Computed values

crystal; system; method; remark; log10 of the rate constant for desorption in s⁻¹ at 200 °C; log10 of the rate constant for desorption in s⁻¹ at 300 °C; log10 of the rate constant for desorption in s⁻¹ at 400 °C
CHCCCH adsorbed at the (011) face of IrSi with Si termination (axis convention b < a < c); -; detailed balance with unit sticking on RPBE//rev-vdW-DF2; the same calculation in rev-vdW-DF2 missed its lab check on binding energies; -2.2; 1.4; 4.0
Mo(C6H6)2_ads on molybdenum (321); -; detailed balance with unit sticking on r2SCAN+rVV10//rev-vdW-DF2; the same calculation in rev-vdW-DF2 missed its lab check on binding energies; -41.6; -31.4; -24.3
C2H4_ads on cobalt (0001); -; detailed balance with unit sticking on optB88-vdW//rev-vdW-DF2; the same calculation in rev-vdW-DF2 missed its lab check on binding energies; 5.7; 7.6; 8.9
Al(C2H5)2(acac) adsorbed on Al/Rh-terminated RhAl(110); acac: acetylacetonate; detailed balance with unit sticking on r2SCAN+rVV10//rev-vdW-DF2; the same calculation in rev-vdW-DF2 missed its lab check on binding energies; 0.1; 3.8; 6.3
CH3CH(CH3)OH on the Si-terminated (021) facet of TiSi2 in the C49 structure (axis convention a < c < b); -; detailed balance with unit sticking on rev-vdW-DF2; this method missed its lab check on binding energies; 10.2; 11.2; 11.9
CpH adsorbed on Mo/Si-terminated tetragonal MoSi2(110); -; detailed balance with unit sticking on optB88-vdW//rev-vdW-DF2; the same calculation in rev-vdW-DF2 missed its lab check on binding energies; 1.1; 4.1; 6.2
MoCl5 on Mo/N-terminated β-Mo2N(001); -; detailed balance with unit sticking on optB88-vdW//rev-vdW-DF2; the same calculation in rev-vdW-DF2 missed its lab check on binding energies; -51.5; -39.2; -30.6
AlH2(acac) adsorbed on Al-terminated RuAl(100); acac: acetylacetonate; detailed balance with unit sticking on r2SCAN+rVV10//rev-vdW-DF2; the same calculation in rev-vdW-DF2 missed its lab check on binding energies; -11.8; -6.1; -2.2
AlH2(acac) on Al/Sc-terminated Al3Sc(111); acac: acetylacetonate; detailed balance with unit sticking on optB88-vdW//rev-vdW-DF2; the same calculation in rev-vdW-DF2 missed its lab check on binding energies; 0.1; 3.4; 5.8
CH3CH(CH3)NCH2 adsorbed on the Al/Ni-terminated NiAl(110) surface; -; detailed balance with unit sticking on r2SCAN+rVV10//rev-vdW-DF2; the same calculation in rev-vdW-DF2 missed its lab check on binding energies; 3.9; 6.4; 8.1
AlH2(CH3CH(CH3)O) adsorbed on Al-terminated γ-TiAl(110); -; detailed balance with unit sticking on rev-vdW-DF2; "this method missed its lab check on binding energies; some starts fell apart, so it may be short-lived"; -6.0; -1.8; 1.1
N2 adsorbed on the Co/Si-terminated CoSi(100) surface; -; detailed balance with unit sticking on r2SCAN+rVV10//rev-vdW-DF2; "the same calculation in rev-vdW-DF2 missed its lab check on binding energies; the slab's lower magnetic state isn't used"; 4.3; 6.2; 7.5